{"compound": "monoclinic InAl5P3As3", "space_group": "Cm", "method": "MACE-MPA-0 (machine-learned potential)", "mean atomic volume [Å3/atom]": 22.8}
{"compound": "tetragonal HgLa", "space_group": "P4/mmm", "system": "Al atom occupying a Hg lattice site (AlHg), +3% biaxial strain in the (001) plane, 1/16 doping", "method": "GGA-PBEsol", "DOS near EF (about ±0.4 eV) [states/eV per atom]": 1.120}
{"compound": "monoclinic Pt2GeSi", "space_group": "P2_1/m", "method": "AM05", "remark": "doubtful: it includes the strain energy of another functional's geometry", "ΔEf [eV per atom]": -0.62}
{"compound": "tetragonal WMoPb2O8", "space_group": "I-4", "method": "GGA-PBE", "remark": "doubtful: it includes the strain energy of another functional's geometry", "mixing enthalpy with respect to I41/a PbWO4 and I41/a PbMoO4 [meV/atom]": 0.133}
{"compound": "cubic InSr2PO6", "space_group": "Fm-3m", "system": "(110)-oriented surface, 10.9 Å thin film", "method": "HSE06@PBE", "EA [eV]": 4.69}
{"compound": "rhombohedral B13C2", "system": "neutral C antisite on the B site (CB) (next to 5 B and 1 C), 30-atom supercell, C-rich conditions", "method": "SevenNet-0 (machine-learned potential)", "energy of formation [eV]": 1.12}
{"compound": "hexagonal WHfN2", "space_group": "P-6m2", "system": "(11-20)-oriented surface, 8.8 Å thin film", "method": "GGA-PBE", "DOS near EF (about ±0.2 eV) [states/eV per atom]": 0.475}
{"compound": "Al2SbBi", "space_group": "R3m", "system": "Te substituting for Sb, 1 in 7", "method": "GGA-PBE", "theoretical widest band gap in the vicinity of the Fermi level [eV]": 0.556, "theoretical energy gap between occupied and unoccupied states [eV]": 0.000}